Computed values

strained cells' levels (r2SCAN, without spin-orbit coupling) run on Mg3BiSb5 [I2_12_12_1] finished: electrons' deformation potential = 2.3 eV
strained cells' levels (r2SCAN, without spin-orbit coupling) run on Ag2AuSn5P6 [I-42m], temperature: 900, bands: hse06, carriers: electrons, doping: 19 finished: electrons' deformation potential = 2.4 eV
strained cells' levels (r2SCAN, without spin-orbit coupling) run on In16O17 [Cm], temperature: 900, bands: hse06, carriers: electrons, doping: 19 finished: electrons' deformation potential = 6.8 eV
strained cells' levels (r2SCAN, without spin-orbit coupling) run on NaInSb3As [Pnma], temperature: 300, bands: hse06, carriers: electrons, doping: 19 finished: electrons' deformation potential = 3.1 eV
strained cells' levels (r2SCAN, without spin-orbit coupling) run on CuScTe2 [P3m1], temperature: 900, bands: hse06, carriers: electrons, doping: 19 finished: electrons' deformation potential = 1.3 eV
strained cells' levels (r2SCAN, without spin-orbit coupling) run on Na2AuP [C2/c] finished: electrons' deformation potential = 2.8 eV
strained cells' levels (r2SCAN, without spin-orbit coupling) run on Au3Ge5P6 [I-43m], temperature: 900, bands: hse06, carriers: electrons, doping: 19 finished: electrons' deformation potential = 2.0 eV
strained cells' levels (r2SCAN, without spin-orbit coupling) run on Cs2ZnO2 [Ibam], temperature: 900, bands: hse06, carriers: electrons, doping: 19 finished: electrons' deformation potential = 5.2 eV
strained cells' levels (r2SCAN, without spin-orbit coupling) run on Cd4BeTe5 [I-4] finished: electrons' deformation potential = 5.5 eV
strained cells' levels (r2SCAN, without spin-orbit coupling) run on PbCu2O2 [C2/c], temperature: 600, bands: hse06, carriers: electrons, doping: 19 finished: electrons' deformation potential = 1.9 eV
strained cells' levels (r2SCAN, without spin-orbit coupling) run on GaAlO3 [R-3], temperature: 300, bands: hse06, carriers: electrons, doping: 19 finished: electrons' deformation potential = 10.4 eV
strained cells' levels (r2SCAN, without spin-orbit coupling) run on ordered In0.5Ga0.5Te [R3m], temperature: 600, bands: hse06, carriers: electrons, doping: 19 finished: electrons' deformation potential = 2.2 eV